We ran SCAN on the Zn_{Sn} defect in AgCuSn (space group I4/mmm) (25% Zn) and found that its density of states N(E) averaged over approximately EF ± 0.4 eV is 0.333 states/eV per atom.
We ran r²SCAN on Hf2Al3NbC6 (space group C2) and found that its density of states N(E) averaged over approximately EF ± 0.4 eV is 0.387 states/eV per atom.
We ran SCAN on ZrSeTe (space group P3m1) and found that its density of states N(E) averaged over approximately EF ± 0.4 eV is 0.148 states/eV per atom.
We ran r2SCAN+SOC on the Al_{Si} defect in ThSiS (space group I4/mmm) (1 in 10) (remark: doubtful) and found that its density of states N(E) averaged over approximately EF ± 0.4 eV is 0.225 states/eV per atom.
When the W_{Ta} (q = 0) defect in TaWN2 (space group Pmm2) (32-atom cell) is calculated with r²SCAN, the density of states N(E) averaged over approximately EF ± 0.4 eV is 0.390 states/eV per atom.
When the H_{i} (q = 0) defect in Ge2SiC (space group Pmn21) (32-atom cell) is calculated with r²SCAN, the density of states N(E) averaged over approximately EF ± 0.4 eV is 0.229 states/eV per atom.
When ThCr2Si2-type YIr2Si2 is calculated with RPBE, the density of states N(E) averaged over approximately EF ± 0.4 eV is 0.322 states/eV per atom.
When PdPtSn8 (space group C222) is calculated with PBE (remark: doubtful), the density of states N(E) averaged over approximately EF ± 0.4 eV is 0.432 states/eV per atom.
When Ni3Si (trinickel silicide) (space group P4/mmm) (under +2% of biaxial strain in the (001) plane) is calculated with PBEsol, the density of states N(E) averaged over approximately EF ± 0.4 eV is 0.524 states/eV per atom.
We ran RPBE on the Li_{i} (q = 0) defect in AgAlTe2 (silver aluminum telluride) (space group R-3m) (28-atom cell) (remark: doubtful) and found that its density of states N(E) averaged over approximately EF ± 0.4 eV is 0.229 states/eV per atom.
When the Va_{Te} (q = 0) defect (site 1 of 3) in a sheet of PtSeTe (36-atom cell) is calculated with PBE, the density of states N(E) averaged over approximately EF ± 0.4 eV is 0.295 states/eV per atom.
We ran r2SCAN+rVV10 on the As_{Ge} defect in Y4Ge3 (space group I-43d) (8.33% As) and found that its density of states N(E) averaged over approximately EF ± 0.4 eV is 0.528 states/eV per atom.